Computed values

ZnCdTiSnO6 in R3; DFT (LDA); effective mass of electrons 0.38 mₑ
Cd4Se3S in P-43m; PBE+D4; effective mass of electrons 0.07 mₑ
CdTeMoO6 in P-421m; rev-vdW-DF2; effective mass of electrons 1.56 mₑ
InScY2N4 in #166; DFT (PBEsol); effective mass of electrons 0.38 mₑ
Sb2Se3 in #62, two-dimensional (2D) nanosheet, 2 layers; PBE+D3(BJ) (remark: doubtful); effective mass of electrons 0.19 mₑ
Pb2CdCs3F9 in #164; DFT (r2SCAN) (remark: doubtful); effective mass of electrons 0.72 mₑ
Al3Ga2PSb4 in #160; DFT (r2SCAN); effective mass of electrons 0.10 mₑ
MoW2O9 in #164; DFT (PBEsol) (remark: doubtful: the gap is so narrow that the bands may be inverted); effective mass of electrons 0.22 mₑ
Zr3Si3N8 in #166; DFT (PBEsol); effective mass of electrons 0.50 mₑ
ZrPI in #156; DFT (LDA); effective mass of electrons 0.64 mₑ
PtSn3Se8 in #12; GLLB-SC; effective mass of electrons 0.37 mₑ
CdCa3C4O12 in #2; DFT (PBE); effective mass of electrons 1.12 mₑ